DFT results

| Compound | Space group | Theory | Result |
|---|---|---|---|
| Cs2KCu2Br6 | C2/m | r2SCAN+rVV10 | calculated width of the forbidden gap in the insulating spin sub-band 3.56 eV |
| Rb2PuI4Br2 | C2/m | r2SCAN+U | net magnetic moment μ 0.00 Bohr magnetons per atom |
| LaNiGa2Ge | Imm2 | r2SCAN | formation enthalpy -0.61 eV per atom |
| Mg2In5Bi5 | C2/m | r2SCAN+rVV10 | average volume of magnesium atoms by Bader partitioning 8.9 Å³; average volume of indium atoms by Bader partitioning 27.9 Å³; average volume of bismuth atoms by Bader partitioning 39.7 Å³ |
| Sr2LaPaAs4 | P2/m | r2SCAN+rVV10 | electron occupation of the 4s subshell per arsenic atom 1.6; occupied As 4s band center relative to the valence band maximum -9.58 eV; electron occupation of the 4p subshell per arsenic atom 4.1; occupied As 4p band center relative to the valence band maximum -1.57 eV |
| PbGe2Cl6 | C2/c | r2SCAN+rVV10 | EFG Vzz (Pb) -12.0 ×10²¹ V/m²; EFG asymmetry parameter η at the Pb site 0.67; EFG Vzz (Ge) -9.90 ×10²¹ V/m²; EFG asymmetry parameter η at the Ge site 0.33; absolute value of the nuclear quadrupole coupling constant of germanium 46.9 MHz; highest zero-field quadrupole resonance frequency of the Ge nuclei 7.75 MHz |
| Pd8AuGa2 | Immm | r2SCAN | Pd-4d N(EF) per eV per Pd atom 0.36; Au-5d N(EF) per eV per Au atom 0.19; Ga-4s N(EF) per eV per Ga atom 0.087; Ga-4p N(EF) per eV per Ga atom 0.28 |
| Cs2BeS2 | P21/c | r2SCAN+rVV10 | calculated E_gap 3.28 eV |
| Mo3FeNiN | P2_13 | r2SCAN | Mo–N nearest-neighbor distance 2.09 Å; Fe–Ni nearest-neighbor distance 2.47 Å |
| ZrTi3 | Pmmn | r2SCAN | optical reflectivity R at 450 nm 59 %; optical reflectivity R at 550 nm 60 %; optical reflectivity R at 633 nm 61 %; optical reflectivity R at 650 nm 61 % |
| KCeBe2H8 | R-3m | r2SCAN | separation of the two highest valence bands in the VBM spin channel 2.28 eV |
| MnAu3Te4 | P-43m | r2SCAN+rVV10 | relative change in magnetic moment per unit volumetric strain, (dM/M)/(dV/V) 0.10; bulk modulus (K) 37.4 GPa |
| HfPd5Sb | P4/mmm | r2SCAN | Pd–Sb nearest-neighbor distance 2.70 Å; Hf–Pd nearest-neighbor distance 2.80 Å; minimum Pd–Pd interatomic distance 2.80 Å |
| Gd5As2O10I | C2/m | r2SCAN | EFG Vzz (As) -24.9 ×10²¹ V/m²; EFG asymmetry parameter η at the As site 0.24; absolute value of the nuclear quadrupole coupling constant of arsenic 187 MHz; highest zero-field quadrupole resonance frequency of the As nuclei 94.4 MHz; EFG Vzz (I) 15.3 ×10²¹ V/m²; EFG asymmetry parameter η at the I site 0.04 |
| Pb2HfO6 | P4_2/mnm | r2SCAN+SOC | valence-band spin splitting Δv 0.00 meV; valence-band spin-splitting strength αv 0.00 eV Å; conduction-band spin splitting 0.00 meV; spin-splitting parameter α of the conduction band 0.00 eV Å |
| YTaSn | P4/nmm | r2SCAN | unsigned on-site spin magnetic moment (Y, w/ SOC) 0.20 Bohr magnetons; total spin magnetization with SOC 0.58 μB per formula unit |